α-cristobalite SiO2 (101) with silanol number α_OH = 4.9 nm⁻² (single silanols), C atom (in C2H5OSb; bonded to 3 H and C) of the adsorbed product of the step O-Sb(OEt)2* + H → O-Sb(OEt)* + EtOH (earlier: Sb(OEt)3 binds at O-H and loses OEt as EtOH), surface coverage 0.61 nm⁻²; r2SCAN on r2SCAN+rVV10 geometries (remark: the product may have lower forms); Bader charge of C (ground state) 0.04 e